Computed values

| formula | space group | theory | E_form [eV per atom] | measured |
|---|---|---|---|---|
| tetragonal Ni3PdZn4 | P4/mmm, no. 123 | DFT-r2SCAN | -0.3 | - |
| YMg5Al9C10 | P1 | DFT-HSE06 | -0.1 | - |
| monoclinic Ta3O6N | Cm, no. 8 | DFT-HSE06 | -2.7 | - |
| rhombohedral YBiSe2 | R-3m, no. 166 | r²SCAN+rVV10 | -1.3 | - |
| rhombohedral Sc3Hf4Ir4Pt3Sb7 | R3m, no. 160 | DFT-r2SCAN | -1.1 | - |
| orthorhombic ZnBe2Se3 | Imm2, no. 44 | r²SCAN+rVV10 | -0.9 | - |
| MoTc2Si | P42/mmc | DFT-r2SCAN | -0.2 | - |
| orthorhombic Ta2VO6 | Pbcn, no. 60 | r²SCAN+U | -3.0 | - |
| orthorhombic Hg2CdZnSeS3 | Pmm2, no. 25 | r²SCAN+rVV10 | -0.5 | - |
| rhombohedral Sr2PrY2As4Br | R-3m, no. 166 | r²SCAN+rVV10 | -1.8 | - |
| sulvanite-type Cu3TaTe4 | - | DFT-r2SCAN | -0.3 | - |
| tetragonal CsRbZnTiO4 | I-4, no. 82 | DFT-r2SCAN | -2.4 | - |
| Tm2Au2In | P42/mnm | DFT-PBEsol | -0.9 | - |
| triclinic Y4CoSc3W4O24 | P1, no. 1 | r²SCAN+rVV10 | -3.1 | - |
| Ba6Sr4Mg2Ga2OsTa2W3O30 | P3m1 | r²SCAN+U | -2.9 | - |
| Mg3Ga8Se9S6 | P1 | DFT-r2SCAN | -0.9 | - |
| NaLi7Zn4Se4S4 | P3m1 | DFT-r2SCAN | -1.2 | - |
| K4CuIn5Se10 | I-4 | r²SCAN+rVV10 | -0.9 | - |
| monoclinic Sr3La4O9 | Cc, no. 9 | DFT-HSE06 | -3.2 | - |
| Ta2P | P63/mmc | DFT-r2SCAN | -0.5 | - |
| Si4B12O13 | P-3m1 | DFT-r2SCAN | -1.9 | - |
| tetragonal CuGa3As2Se2 | P-4m2, no. 115 | DFT-r2SCAN | -0.5 | - |
| monoclinic ZnSiO3 | P2_1, no. 4 | DFT-r2SCAN | -2.5 | ZnSiO3 (phase not stated): formation enthalpy -1262 kJ/mol |
| Ga3Ir4As3Se6 | R-3 | r²SCAN+rVV10 | -0.5 | - |